Compound, Symmetry, Case, Functional, Result
tetragonal Hf4NaN5, "I4/m, no. 87", -, r2SCAN meta-GGA, mean surface energy of the equilibrium shape 1.39 J/m²; flatness of the equilibrium shape 1.09; elongation of the equilibrium shape 1; sphericity of the equilibrium shape 0.81; formation energy of a 5 nm particle -1.595 eV per atom
Hf4AlN2, Cmcm, -, r2SCAN meta-GGA, mean surface energy of the equilibrium shape 1.95 J/m²; share of the equilibrium shape on its main form of face 39.2 %; flatness of the equilibrium shape 1; elongation of the equilibrium shape 1.07; sphericity of the equilibrium shape 0.92; formation energy of a 5 nm particle -0.989 eV per atom
monoclinic Ti3Te4, "C2/m, no. 12", -, r2SCAN meta-GGA, mean surface energy of the equilibrium shape 0.392 J/m²; share of the equilibrium shape on its main form of face 50 %; flatness of the equilibrium shape 1.89; elongation of the equilibrium shape 1.07; formation energy of a 5 nm particle -0.775 eV per atom
orthorhombic Al3CuMg, "Pmma, no. 51", -, r2SCAN+rVV10, mean surface energy of the equilibrium shape 1.22 J/m²; flatness of the equilibrium shape 1.06; elongation of the equilibrium shape 1.01; sphericity of the equilibrium shape 0.95; formation energy of a 5 nm particle 0.041 eV per atom
cubic Ti7Te, "Fm-3m, no. 225", face: (1 0 0), DFT (PBEsol), mean surface energy of the equilibrium shape 1.75 J/m²; share of the equilibrium shape on its main form of face 40 %; flatness of the equilibrium shape 1; elongation of the equilibrium shape 1; sphericity of the equilibrium shape 0.96; formation energy of a 5 nm particle 0.080 eV per atom
rhombohedral Al3ReY2, "R-3m, no. 166", -, r2SCAN meta-GGA, mean surface energy of the equilibrium shape 1.55 J/m²; share of the equilibrium shape on its main form of face 39 %; flatness of the equilibrium shape 1; elongation of the equilibrium shape 1.21; sphericity of the equilibrium shape 0.97; formation energy of a 5 nm particle -0.225 eV per atom
Zr2Hg3In3, P4mm, -, r2SCAN+rVV10, mean surface energy of the equilibrium shape 1.25 J/m²; share of the equilibrium shape on its main form of face 23 %; flatness of the equilibrium shape 1.057; elongation of the equilibrium shape 1; sphericity of the equilibrium shape 0.96; formation energy of a 5 nm particle -0.099 eV per atom
trigonal Fe3Hf, "P3m1, no. 156", -, r2SCAN meta-GGA, mean surface energy of the equilibrium shape 2.52 J/m²; share of the equilibrium shape on its main form of face 27 %; flatness of the equilibrium shape 1.02; elongation of the equilibrium shape 1; sphericity of the equilibrium shape 0.98; formation energy of a 5 nm particle 0.096 eV per atom
monoclinic Sn4LiTe5, "C2/m, no. 12", -, r2SCAN+rVV10, mean surface energy of the equilibrium shape 0.38 J/m²; share of the equilibrium shape on its main form of face 21 %; flatness of the equilibrium shape 1.01; elongation of the equilibrium shape 1.01; sphericity of the equilibrium shape 0.93; formation energy of a 5 nm particle -0.311 eV per atom
hexagonal NiCo3LuB, "P6/mmm, no. 191", -, r2SCAN+rVV10, mean surface energy of the equilibrium shape 2.54 J/m²; share of the equilibrium shape on its main form of face 35 %; flatness of the equilibrium shape 1; elongation of the equilibrium shape 1.03; sphericity of the equilibrium shape 0.97; formation energy of a 5 nm particle -0.033 eV per atom
cubic Ba3SO6, "Fm-3m, no. 225", -, r2SCAN meta-GGA, mean surface energy of the equilibrium shape 0.36 J/m²; share of the equilibrium shape on its main form of face 78 %; flatness of the equilibrium shape 1; elongation of the equilibrium shape 1; sphericity of the equilibrium shape 0.91; formation energy of a 5 nm particle -2.234 eV per atom
tetragonal Ga3Ta5, "I4/mcm, no. 140", -, DFT (PBEsol), mean surface energy of the equilibrium shape 2.56 J/m²; share of the equilibrium shape on its main form of face 32 %; flatness of the equilibrium shape 1.06; elongation of the equilibrium shape 1; sphericity of the equilibrium shape 0.98; formation energy of a 5 nm particle 0.021 eV per atom